{"compound": "trigonal In2Ti6N", "space_group": "P-3m1", "method": "r²SCAN", "formation energy [eV per atom]": -0.66}
{"compound": "monoclinic ZnAuSr2", "space_group": "P21/m", "method": "PET-OMat-S (machine-learned potential)", "mean atomic volume [Å³ per atom]": 31.1}